Simulation summary

WSeS/WSe2 van der Waals heterostructure | r2SCAN+rVV10 | interlayer adhesion energy: 17.6 meV/Å² | vertical distance between the layers: 3.47 angstrom | interfacial dipole: 0.0477 eV
BiOCl/ZrS3 van der Waals heterostructure | r2SCAN+rVV10 | interlayer adhesion energy: 13.5 meV/Å² | vertical distance between the layers: 3.35 angstrom | interfacial dipole: -0.0183 eV
CaI2/PtO2 van der Waals heterostructure | r2SCAN+rVV10 | interlayer adhesion energy: 11.3 meV/Å² | vertical distance between the layers: 3.19 angstrom | interfacial dipole: -0.129 eV
ZrSe2/InSe van der Waals heterostructure | r2SCAN+rVV10 | interlayer adhesion energy: 12.6 meV/Å² | vertical distance between the layers: 3.45 angstrom | interfacial dipole: 0.0590 eV